a-Si3N4 surface bearing 4.3 NH2 groups and 4.3 NH groups per nm², reaction [C5H7O2]* + TiCl4 → Cl* + [C5H7O2]TiCl3 at a full inhibitor layer of acetylacetone (enol) (bound by Hacac + NH2* → C5H7O2* + NH3; 3.4 per nm²), less one molecule per cell,, supercell area 1.16 nm², p_gas = 10 Pa by transition-state theory on HSE06-D3(BJ)//r2SCAN+rVV10 (remark: not checked against measurements; its edge-sharing tetrahedra may be unusually reactive; one patch of a glass that a learned potential made; the slab has a lower form; with estimated vibrations) → log10 of net reaction events per site per second at 150 °C, disregarding competing reactions -21.6, log10 of net reaction events per site per second at 250 °C, disregarding competing reactions -17.7, log10 of net reaction events per site per second at 350 °C, disregarding competing reactions -15.0
SiOCH, modeled as methylated amorphous SiO2 with 2.8 Si-CH3 and 1.4 OH per nm², reaction O-H* + Ru(EtCp)2 → O-Ru(EtCp)* + EtCpH (Ru(EtCp)2 = bis(ethylcyclopentadienyl)ruthenium) at a full inhibitor layer of benzoic acid (bound by PhCOOH + OH* → C7H5O2* + H2O; 0.7 per nm²), supercell area 1.45 nm², p_gas = 10 Pa by transition-state theory on HSE06-D3(BJ)//r2SCAN+rVV10 (remark: not checked against measurements; an unconfirmed saddle; one patch of a glass that a learned potential made; the separated products may be too high; the slab may have a lower form; with estimated vibrations) → log10 of net reaction events per site per second at 150 °C, disregarding competing reactions -23.9, log10 of net reaction events per site per second at 250 °C, disregarding competing reactions -18.5, log10 of net reaction events per site per second at 350 °C, disregarding competing reactions -15.1
Si(100) (2×1) reconstructed surface with every dimer atom capped by one H, reaction Si-H* + BCl3 → Si-Cl* + BHCl2, supercell area 1.18 nm², p_gas = 10 Pa by transition-state theory on rev-vdW-DF2//r2SCAN+rVV10 (remark: this method missed its lab check on sticking probabilities) → log10 of net reaction events per site per second at 150 °C, disregarding competing reactions -4.2, log10 of net reaction events per site per second at 250 °C, disregarding competing reactions -3.3, log10 of net reaction events per site per second at 350 °C, disregarding competing reactions -2.7, log10 of net reaction events per site per second at 450 °C, disregarding competing reactions -2.3
bare Ru(0001) surface, reaction AlMe2(OiPr) → AlMe(OiPr)* + Me* (AlMe2(OiPr) = isopropoxodimethylaluminium) at a full inhibitor layer of acetylacetone (enol) (bound by Hacac → C5H7O2* + ½ H2; 2.5 per nm²), supercell area 1.57 nm², p_gas = 10 Pa by transition-state theory on r2SCAN+rVV10 (remark: not checked against measurements; the inhibitors move aside, over an unknown barrier; the product can fall back, so it assumes a further step that takes 1 s; with estimated vibrations) → log10 of net reaction events per site per second at 150 °C, disregarding competing reactions -7.4, log10 of net reaction events per site per second at 250 °C, disregarding competing reactions -6.5, log10 of net reaction events per site per second at 350 °C, disregarding competing reactions -7.8
amorphous HfO2 with 6.7 OH per nm², reaction HfCl4 → HfCl3* + Cl* at a full inhibitor layer of ethanethiol (bound by EtSH + OH* → C2H5S* + H2O; 3.3 per nm²), 1.19 nm² cell, gas at 10 Pa by transition-state theory on optB88-vdW//r2SCAN+rVV10 (remark: not checked against measurements; from a constrained structure, not a true saddle; one patch of a glass that a learned potential made; the product can fall back, so it assumes a further step that takes 1 s; the top may be a constrained point on the way into the layer; with estimated vibrations) → log10 of net reaction events per site per second at 150 °C, disregarding competing reactions -2.9, log10 of net reaction events per site per second at 250 °C, disregarding competing reactions -3.3, log10 of net reaction events per site per second at 350 °C, disregarding competing reactions -4.9
hydroxylated monoclinic ZrO2(-111), with 4.5 bridging OH per nm², reaction O-H* + Ru(tmm)(CO)3 → O-Ru(CO)3(tmm·H)* (Ru(tmm)(CO)3 = tricarbonyl(trimethylenemethane)ruthenium) at a full inhibitor layer of butylphosphonic acid (bound by BuPO3H2 + OH* → PC4H10O3* + H2O; 4.5 per nm²), less one molecule per cell,, 1.33 nm² cell, gas at 10 Pa by transition-state theory on rev-vdW-DF2//r2SCAN+rVV10 (remark: not checked against measurements; a higher saddle may lie on the way; from a constrained structure, not a true saddle; the product can fall back, so it assumes a further step that takes 1 s; the reference layer relaxed to a lower form; the true top may be higher; with estimated vibrations) → log10 of net reaction events per site per second at 150 °C, disregarding competing reactions -39.4, log10 of net reaction events per site per second at 250 °C, disregarding competing reactions -34.5, log10 of net reaction events per site per second at 350 °C, disregarding competing reactions -31.1
pristine (100) surface of TiN, reaction [CH3O]* + Ru(EtCp)2 → EtCp* + [CH3O]Ru(EtCp) (Ru(EtCp)2 = bis(ethylcyclopentadienyl)ruthenium) at a full inhibitor layer of trimethoxy(propyl)silane (bound by Si(nPr)(OMe)3 → SiC5H13O2* + CH3O*; 1.7 per nm²), less one molecule per cell,, supercell area 1.78 nm², p_gas = 10 Pa by transition-state theory on rev-vdW-DF2//r2SCAN+rVV10 (remark: not checked against measurements; an unconfirmed saddle; its electronic state is in doubt; with estimated vibrations) → log10 of net reaction events per site per second at 150 °C, disregarding competing reactions -24.7, log10 of net reaction events per site per second at 250 °C, disregarding competing reactions -19.4, log10 of net reaction events per site per second at 350 °C, disregarding competing reactions -15.8
bare W(110) surface, reaction Hf(NMe2)4 → C8H23HfN4* + H* (by C-H scission; Hf(NMe2)4 = tetrakis(dimethylamido)hafnium) at a full inhibitor layer of butanal (bound by butanal → C4H7O* + ½ H2; 4.0 per nm²), less one molecule per cell,, supercell area 1.48 nm², p_gas = 10 Pa by transition-state theory on r2SCAN+rVV10 (remark: not checked against measurements; assumes that the H is carried off; with estimated vibrations) → log10 of net reaction events per site per second at 150 °C, disregarding competing reactions 0.0, log10 of net reaction events per site per second at 250 °C, disregarding competing reactions -1.3, log10 of net reaction events per site per second at 350 °C, disregarding competing reactions -2.2
amorphous Al2O3 with 7.2 OH per 100 Å² of surface, reaction SiMe2(NMe2)2 → SiMe2(NMe2)* + NMe2* (SiMe2(NMe2)2 = bis(dimethylamino)dimethylsilane), supercell area 1.11 nm², p_gas = 10 Pa by transition-state theory on HSE06-D3(BJ)//r2SCAN+rVV10 (remark: r2SCAN+rVV10 missed its lab check on sticking probabilities; a product has no bond to the surface, and might desorb; one patch of a glass that a learned potential made; other bonds change too; the product can fall back, so it assumes a further step that takes 1 s; the saddle covers only part of the step; the slab has a lower form; with estimated vibrations) → log10 of net reaction events per site per second at 150 °C, disregarding competing reactions -10.2, log10 of net reaction events per site per second at 250 °C, disregarding competing reactions -9.3, log10 of net reaction events per site per second at 350 °C, disregarding competing reactions -8.7, log10 of net reaction events per site per second at 450 °C, disregarding competing reactions -8.3
bare Cu(111), reaction SiMe2(nBu)(NMe2) → SiMe2(nBu)* + NMe2* (SiMe2(nBu)(NMe2) = butyl(dimethylamino)dimethylsilane), 1.48 nm² cell, gas at 10 Pa by transition-state theory on rev-vdW-DF2//r2SCAN+rVV10 (remark: this method missed its lab check on sticking probabilities; the product can fall back, so it assumes a further step that takes 1 s; with estimated vibrations) → log10 of net reaction events per site per second at 150 °C, disregarding competing reactions -13.4, log10 of net reaction events per site per second at 250 °C, disregarding competing reactions -13.1, log10 of net reaction events per site per second at 350 °C, disregarding competing reactions -13.6, log10 of net reaction events per site per second at 450 °C, disregarding competing reactions -14.0